Computed values

HSE gives PtRhZr [P6_3/mmc] a calculated energy gap of 0.0 eV.